{"formula": "Y₂Ni₂In (010)", "sg": "#65", "xc": "RPBE", "remark": "on the Y side of (010), next to Ni and Y", "barrier to splitting gaseous N2 in RPBE [eV]": 0.46, "barrier to splitting adsorbed N2 in RPBE [eV]": 1.25, "transition-state energy for splitting N2 in RPBE [eV]": 0.46, "energy of N2's fragments side by side in RPBE [eV]": -1.46}
{"formula": "Re₃Co (0001)", "sg": "#194", "xc": "RPBE", "remark": "on (0001), next to Co and Re", "barrier to splitting gaseous N2 in RPBE [eV]": 0.44, "barrier to splitting adsorbed N2 in RPBE [eV]": 0.82, "transition-state energy for splitting N2 in RPBE [eV]": 0.44, "energy of N2's fragments side by side in RPBE [eV]": -0.37}
{"formula": "Mn₂P (210)", "sg": "#62", "xc": "RPBE", "remark": "on (210), next to Mn", "barrier to splitting gaseous N2 in RPBE [eV]": 1.12, "barrier to splitting adsorbed N2 in RPBE [eV]": 1.70, "transition-state energy for splitting N2 in RPBE [eV]": 1.12, "energy of N2's fragments side by side in RPBE [eV]": 0.42}
{"formula": "Co₂CrGe Heusler alloy (110)", "xc": "RPBE", "remark": "on (110), next to Co and Cr", "barrier to splitting gaseous N2 in RPBE [eV]": 0.67, "barrier to splitting adsorbed N2 in RPBE [eV]": 1.09, "transition-state energy for splitting N2 in RPBE [eV]": 0.67, "energy of N2's fragments side by side in RPBE [eV]": -2.27}
{"formula": "ScNi₄Ge (110)", "sg": "#66", "xc": "RPBE", "remark": "on the Sc2NiGe side of (110), nearest to Ni", "barrier to splitting gaseous N2 in RPBE [eV]": 0.20, "barrier to splitting adsorbed N2 in RPBE [eV]": 1.72, "transition-state energy for splitting N2 in RPBE [eV]": 0.20}
{"formula": "Co₄Ge (10-110)", "sg": "#166", "xc": "RPBE", "remark": "on (1 0 −1 10), next to Co", "barrier to splitting gaseous N2 in RPBE [eV]": 1.61, "transition-state energy for splitting N2 in RPBE [eV]": 1.61, "energy of N2's fragments side by side in RPBE [eV]": -0.73}
{"formula": "La₂RuPtAl₂ (011)", "sg": "#26", "xc": "RPBE", "remark": "on the LaRu side of (011), next to La and Ru", "barrier to splitting gaseous N2 in RPBE [eV]": 0.65, "barrier to splitting adsorbed N2 in RPBE [eV]": 1.21, "transition-state energy for splitting N2 in RPBE [eV]": 0.65, "energy of N2's fragments side by side in RPBE [eV]": -0.55}
{"formula": "Hf₂Co₃Ga (10-12)", "sg": "#194", "xc": "RPBE", "remark": "on (10−12), next to Co and Hf", "barrier to splitting gaseous N2 in RPBE [eV]": 0.26, "barrier to splitting adsorbed N2 in RPBE [eV]": 1.04, "transition-state energy for splitting N2 in RPBE [eV]": 0.26}
{"formula": "UHf₃C₄ (001)", "sg": "#129", "xc": "RPBE", "remark": "on (001), next to C and U", "barrier to splitting gaseous N2 in RPBE [eV]": 0.28, "energy of N2's fragments side by side in RPBE [eV]": -2.31}
{"formula": "YTh2GeSi4", "sg": "Fdd2", "case": "(001) surface", "xc": "RPBE", "remark": "on the first side of (001), next to Si, Th and Y", "barrier to splitting gaseous N2 in RPBE [eV]": 1.32, "energy of N2's fragments side by side in RPBE [eV]": -1.36}
{"formula": "Er₃Ru₂Ge₂Si (010)", "sg": "#63", "xc": "RPBE", "remark": "on (010), with the saddle 0.45 eV below the gas", "barrier to splitting gaseous N2 in RPBE [eV]": 0.00}
{"formula": "Ba16Ga6O", "sg": "C2", "case": "(101) surface", "xc": "RPBE", "remark": "on (101), next to Ba and Ga", "barrier to splitting gaseous N2 in RPBE [eV]": 0.34, "barrier to splitting adsorbed N2 in RPBE [eV]": 1.16, "transition-state energy for splitting N2 in RPBE [eV]": 0.34, "energy of N2's fragments side by side in RPBE [eV]": -0.86}
{"formula": "Sc₄Pt₃Sn (100)", "sg": "#123", "xc": "RPBE", "remark": "on the ScPt side of (100), next to Pt and Sc", "barrier to splitting gaseous N2 in RPBE [eV]": 0.66}
{"formula": "ZrMnNi₄ (111)", "sg": "#216", "xc": "RPBE", "remark": "on the Mn side of (111), next to Mn, Ni and Zr", "barrier to splitting gaseous N2 in RPBE [eV]": 0.84, "barrier to splitting adsorbed N2 in RPBE [eV]": 1.26, "transition-state energy for splitting N2 in RPBE [eV]": 0.84, "energy of N2's fragments side by side in RPBE [eV]": -1.08}